Pd2Si (space group P-62m), Fe2P structure, under uniaxial tensile stress along [10-10]
functional: DFT (r2SCAN)
length of the most stretched Pd–Si bond at 0% tensile strain: 2.411 Å
length of the most stretched Pd–Si bond at 1% tensile strain: 2.424 Å
length of the most stretched Pd–Si bond at 2.5% tensile strain: 2.443 Å